Within r²SCAN with HSE06 band edges, Cr on the Ge site in tetragonal Ag2HgGeS4 (I-42m, tetragonal) is found to have a zero-phonon energy for electron capture at a centre of charge +1 of 0.82 eV, an E_rel (e⁻ capture at q = +1) of 0.19 eV, a mean phonon energy of the q → q − 1 electron-capture transition with q = +1 of 37 meV, a lower-bound Huang-Rhys factor for capture of an electron by the defect with charge +1 of 5.1, a classical barrier for nonradiative electron capture in the +1 charge state of 0.53 eV and a luminescence peak if a centre of charge +1 captures an electron radiatively of 0.63 eV.